DFT results

* atomic oxygen occupying a subsurface interstice of aluminum/ruthenium-terminated RuAl(110), the most weakly bound atom of an adsorbed layer of 5.3 O atoms/nm² (4 per cell), with the others left on the surface, most stable site 2.15 to 4.3 Å deep: RPBE on rescaled rev-vdW-DF2 geometries (remark: the same calculation in rev-vdW-DF2 missed its lab check on pure metals) energy relative to adsorbed O 2.29 eV
* subsurface interstitial O under the Rh(111) surface, the most weakly bound atom of an adsorbed layer of 14.2 O atoms/nm² (8 per cell), with the others left on the surface, most stable site up to 2.15 Å deep: RPBE on rescaled rev-vdW-DF2 geometries (remark: the same calculation in rev-vdW-DF2 missed its lab check on pure metals) energy relative to adsorbed O 1.39 eV
* Ni-terminated δ-Ni2Si(100) with subsurface interstitial O, axes b < a < c, 1.9 O atoms/nm², most stable site 2.15 to 4.3 Å deep: BEEF-vdW on rescaled rev-vdW-DF2 geometries (remark: the same calculation in rev-vdW-DF2 missed its lab check on pure metals) energy relative to adsorbed O 2.83 eV
* subsurface O_i in Pd(111), the most weakly bound atom of an adsorbed layer of 15.1 O atoms/nm² (9 per cell), with the others left on the surface, most stable site 2.15 to 4.3 Å deep: rev-vdW-DF2 (remark: this method missed its lab check on pure metals; metastable, as a structure with a displaced host atom lies over 1 eV lower; reference state: metastable, as a structure with a displaced host atom lies over 1 eV lower) energy relative to adsorbed O -0.41 eV